When C22H22Ag2N8O6S2 (space group P-1) is calculated with r²SCAN+rVV10 shifted to the HSE06 gap, the threshold energy for direct absorption of 1 per micrometer is 3.76 eV, the calculated blueshift of the absorption onset from the bandgap is 0.01 eV, the threshold energy for direct absorption of 10 per micrometer is 3.77 eV, the absorption coefficient at 589 nm from direct transitions is 0.00 per μm and the limiting efficiency of a 0.5-micrometre-thick solar cell based on the direct absorption spectrum is 0.4 %.
We ran HSE06 on Cm(OH)2F (space group No. 11) and found that its calculated smallest direct gap is 5.68 eV and its calculated Eg (with SOC) is 4.86 eV.
When RbFeF4 (space group No. 127) is calculated with r²SCAN+U shifted to the HSE06 gap, the threshold energy for direct absorption of 1 per micrometer is 4.93 eV, the calculated blueshift of the absorption onset from the bandgap is 0.00 eV, the threshold energy for direct absorption of 10 per micrometer is 5.86 eV, the absorption coefficient at 589 nm from direct transitions is 0.00 per μm and the limiting efficiency of a 0.5-micrometre-thick solar cell based on the direct absorption spectrum is 0.0 %.
When Ba2Au4ZnIn3 (space group No. 115) is calculated with r²SCAN, the number of 5p electrons per barium atom in filled states is 6.0, the occupied Ba 5p band centre relative to EF is -13.87 eV, the number of 5d electrons per gold atom in filled states is 9.7, the occupied Au 5d band centre relative to EF is -4.70 eV, the number of 3d electrons per zinc atom in filled states is 10 and the occupied Zn 3d band centre relative to EF is -7.43 eV.
When the 193Ir Mössbauer spectrum of V5Ir2Pt4 (space group Pbam) is calculated with r²SCAN, the isomer shift (IS) at the Ir site relative to Ir metal is 1.73 mm/s.
We ran r²SCAN shifted to the HSE06 gap on LiTlInF6 (space group No. 149) and found that its calculated blueshift of the absorption onset from the bandgap is 0.54 eV, its threshold energy for direct absorption of 10 per micrometer is 1.50 eV, its absorption coefficient at 589 nm from direct transitions is 0.15 per μm and its limiting efficiency of a 0.5-micrometre-thick solar cell based on the direct absorption spectrum is 8.9 %.
When Yb2Ru3Ga10 (space group No. 127) is calculated with r²SCAN, the logarithmic derivative of the magnetic moment with respect to volume is -0.84 and the incompressibility K is 120 GPa.
When Cs2NiCrSe4 (space group No. 15) is calculated with HSE06, the calculated Eg is 1.44 eV.